First-principles data

| formula | symmetry | case | method | remark | result | measured |
|---|---|---|---|---|---|---|
| scandium indium gallium nitride Sc₅InGaN₇ | #160 | - | PBEsol | doubtful: the gap is so narrow that the bands may be inverted | reciprocal of the direction-averaged inverse hole effective mass 0.480 m_e | - |
| In3Ga2AlP6 | Pm | +2.25% shear strain between [010] and [100] | PBEsol | - | reciprocal of the direction-averaged inverse hole effective mass 0.211 m_e; strain energy 1.864 meV atom⁻¹; tangential stress 1.173 GPa | - |
| iron tantalum niobium oxide FeTaNbO₆ | #8 | ++− spin pattern | TASK | doubtful: the run may have ended in a false, metastable or unconverged electronic or spin state | maximum local spin moment 3.802 Bohr magnetons | - |
| Fe-Pd-Pt compound Fe₄Pd₄Pt₅ | #87 | - | EAM (force field) | without LO-TO splitting | highest phonon wavenumber at q = 0 (without LO–TO splitting) 227 cm-1 | - |
| yttrium scandium tin carbide YSc₂SnC | #123 | - | HSE06 | - | average volume per atom 20.0 Å³/atom | - |
| titanium zirconium oxide TiZrO₄ | #12 | under uniaxial strain of -1.5% in the [001] direction | HSE06 | - | E_onset (α = 10 μm⁻¹) 5.016 eV; R at 589 nm 12.89 %; refractive index n (λ = 589 nm) 2.120; 589 nm extinction coefficient 0.000; refractive index n (λ = 193 nm) 2.159; 193 nm extinction coefficient 1.264 | TiZrO4 (Pbcn): refractive index 2.2 (film, at 500 nm) |
| Hf2ZrSe5Te | P3m1 | - | r²SCAN+rVV10 | - | average volume per atom 26.2 Å³/atom | - |
| Mo₂SSe₃ | #156 | - | LDA | - | average volume per atom 18.7 Å³/atom | - |
| Ge₂Mg₅OSr | #8 | at the lattice parameters of SrMg₅Sn₂O | HSE06 | - | electronic density of states near the Fermi level (within about 0.2 eV) 0.173 states/eV per atom | - |
| Ge₄PbSi₁₀Sn | #38 | +1.5% (010) biaxial strain | GW (G0W0@r²SCAN) | - | calculated direct band gap 0.902 eV | - |
| zinc oxide ZnO | #160 | -1% (101̄0) biaxial strain | PBEsol | - | electron effective mass 0.12 m_e | unstrained ZnO (hexagonal (C6v), P63mc): electron mass 0.28 m_e (single crystal) |
| SnPt2S2Se4 | P3m1 | - | r²SCAN+rVV10 | - | ΔHf -0.46 eV atom⁻¹ | - |
| sodium lithium tin chloride NaLiSn₂Cl₆ | #146 | - | PBEsol | - | electron effective mass 1.17 m_e | - |
| antiperovskite InNTi₃ | - | under uniaxial strain of -2.4% in the [001] direction | SevenNet-l3i5+D3(BJ) (machine-learned potential) | - | strain energy 5.192 meV atom⁻¹; uniaxial normal stress (compression negative) -4.876 GPa | - |
| magnesium scandium platinum silicide MgScPt₄Si₂ | #38 | - | r2SCAN | - | ΔHf -1.01 eV atom⁻¹ | - |
| palladium germanide Pd₇Ge | #225 | - | GFN1-xTB (tight binding) | - | B0 136 GPa | - |